Calculations on SiIn (space group Fm-3m) with r2SCAN+D3(BJ) yield an electronic density of states near the Fermi level (within about 0.2 eV) of 0.449 states/eV per atom and a mean magnitude of the group velocity on the Fermi surface of 12.93 10⁵ m/s. With DFT-LDA, we obtain for TiTaCSi (space group R3m) an electronic density of states near the Fermi level (within about 0.2 eV) of 0.610 states/eV per atom and a mean magnitude of the group velocity on the Fermi surface of 4.260 10⁵ m/s. With DFT-LDA, we obtain for Ga2Y (space group P6/mmm) (-1.5% [0001] uniaxial strain) an electronic density of states near the Fermi level (within about 0.2 eV) of 0.483 states/eV per atom, a mean magnitude of the group velocity on the Fermi surface of 5.743 10⁵ m/s, a ΔE vs. the undeformed cell of 0.991 meV atom⁻¹ and a uniaxial stress (+ tensile, − compressive) of -0.637 GPa. With GGA-PBEsol, we obtain for HfZr2N3 (space group Immm) (cell parameters taken from Zr2TiN3) an electronic density of states near the Fermi level (within about 0.2 eV) of 0.296 states/eV per atom. Calculations on ordered Si0.5Ge0.125Sn0.375 (space group Cm) with r2SCAN+rVV10 yield an electronic density of states near the Fermi level (within about 0.2 eV) of 0.016 states/eV per atom. With AM05+U, we obtain for Fe2DySi2 (space group I4/mmm) (remark: doubtful: the cells may be in different spin or electronic states, so their differences needn't come from the stated change) an electronic density of states near the Fermi level (within about 0.2 eV) of 1.457 states/eV per atom, a spin polarization near the Fermi level of -57.55 % and a maximum local spin moment of 4.699 μ_B. With SCAN, we obtain for BiAuTe2 (space group P3m1) an electronic density of states near the Fermi level (within about 0.2 eV) of 0.278 states/eV per atom and a mean magnitude of the group velocity on the Fermi surface of 4.776 10⁵ m/s. With GGA-PBE, we obtain for PdPtSi2 (space group Pmn21) an electronic density of states near the Fermi level (within about 0.2 eV) of 0.242 states/eV per atom. Calculations on B2 ZnY with GGA-PBE yield an electronic density of states near the Fermi level (within about 0.2 eV) of 1.145 states/eV per atom and a mean magnitude of the group velocity on the Fermi surface of 2.996 10⁵ m/s. Calculations on AlAs (space group R-3m) (on the lattice of AlSb) with revTPSS yield an electronic density of states near the Fermi level (within about 0.2 eV) of 0.537 states/eV per atom and a mean magnitude of the group velocity on the Fermi surface of 11.05 10⁵ m/s. With DFT-LDA, we obtain for IrOsS4 (space group P2/m) (pressure: 0.5 GPa) an electronic density of states near the Fermi level (within about 0.2 eV) of 0.896 states/eV per atom. With DFT-LDA, we obtain for WVCN (space group Pmm2) an electronic density of states near the Fermi level (within about 0.2 eV) of 0.140 states/eV per atom. With SCAN, we obtain for Fe2BiTiO6 (space group R3) an electronic density of states near the Fermi level (within about 0.2 eV) of 0.698 states/eV per atom and a maximum local spin moment of 3.806 μ_B. Calculations on LiNiSn2 (space group P-3m1) with LAK yield an electronic density of states near the Fermi level (within about 0.2 eV) of 0.426 states/eV per atom and a mean magnitude of the group velocity on the Fermi surface of 7.479 10⁵ m/s. Calculations on InAu3 (space group P-3m1) with GGA-PBEsol yield an electronic density of states near the Fermi level (within about 0.2 eV) of 0.353 states/eV per atom. Calculations on NaCl-type cerium monoxide ((111)-plane biaxial strain: -1%) with GGA-PBEsol (remark: doubtful) yield an electronic density of states near the Fermi level (within about 0.2 eV) of 1.224 states/eV per atom. With revTPSS, we obtain for Ga3NPAs (space group P3m1) an electronic density of states near the Fermi level (within about 0.2 eV) of 0.089 states/eV per atom. Calculations on h-Al2Ti (strained +3.6% in shear between [010] and [100]) with r²SCAN yield an electronic density of states near the Fermi level (within about 0.2 eV) of 0.394 states/eV per atom, a ΔE vs. the undeformed cell of 5.604 meV atom⁻¹ and a tangential stress of 3.226 GPa. Calculations on RhPt2 (space group P-3m1) (+2.25% biaxial strain in the (0001) plane) with revPBE yield an electronic density of states near the Fermi level (within about 0.2 eV) of 1.877 states/eV per atom and a mean magnitude of the group velocity on the Fermi surface of 3.534 10⁵ m/s. Calculations on NbTiMoN3 (space group Amm2) (+1.6% biaxial strain in the (001) plane, other dimensions held) with optB88-vdW yield an electronic density of states near the Fermi level (within about 0.2 eV) of 0.116 states/eV per atom, a ΔE vs. the undeformed cell of 12.83 meV atom⁻¹ and a mean in-plane stress (negative in compression) of 12.07 GPa. Calculations on fluorite-type Sn2Pt with GGA-PBE yield an electronic density of states near the Fermi level (within about 0.2 eV) of 0.356 states/eV per atom, a mean magnitude of the group velocity on the Fermi surface of 9.087 10⁵ m/s, an isotropically averaged Drude plasma energy of 5.860 eV and a bulk resistivity × MFP, directional mean of 13.95 10⁻¹⁶ Ω m². Calculations on AlLiPI (space group R3m) with r2SCAN+rVV10 (remark: doubtful) yield an electronic density of states near the Fermi level (within about 0.2 eV) of 0.064 states/eV per atom. With RPBE, we obtain for Pb3GeSn2 (space group Imm2) an electronic density of states near the Fermi level (within about 0.2 eV) of 0.213 states/eV per atom. With DFT-LDA, we obtain for TaBiPb2O6 (space group P4/mmm) (pressure: 9 GPa) an electronic density of states near the Fermi level (within about 0.2 eV) of 0.216 states/eV per atom. Calculations on Ga2SbCl (space group R-3m) with GGA-PBEsol yield an electronic density of states near the Fermi level (within about 0.2 eV) of 0.466 states/eV per atom and a mean magnitude of the group velocity on the Fermi surface of 5.566 10⁵ m/s. With LAK, we obtain for MoNb3N4 (space group Pmm2) (+3% [010] uniaxial strain) an electronic density of states near the Fermi level (within about 0.2 eV) of 0.279 states/eV per atom. Calculations on Mn2OSe (space group R-3m) with BLYP (remark: doubtful) yield an electronic density of states near the Fermi level (within about 0.2 eV) of 0.018 states/eV per atom. With LDA (VWN), we obtain for ZrSc2As2Se2 (space group Pmmm) an electronic density of states near the Fermi level (within about 0.2 eV) of 0.378 states/eV per atom. With BLYP, we obtain for Ni3Pd3FeMn (space group Pmmm) (pressure: 4.5 GPa) an electronic density of states near the Fermi level (within about 0.2 eV) of 0.677 states/eV per atom, a spin polarization near the Fermi level of -40.15 % and a maximum local spin moment of 3.599 μ_B. With vdW-DF-cx, we obtain for Zr3Ta3In4 (space group Amm2) an electronic density of states near the Fermi level (within about 0.2 eV) of 0.809 states/eV per atom. Calculations on SnWS4 (space group P3m1) with rSCAN yield an electronic density of states near the Fermi level (within about 0.2 eV) of 0.217 states/eV per atom. With rSCAN, we obtain for Ni6BSi2 (space group P-62m) ((0001)-plane biaxial strain: -1%) an electronic density of states near the Fermi level (within about 0.2 eV) of 0.422 states/eV per atom.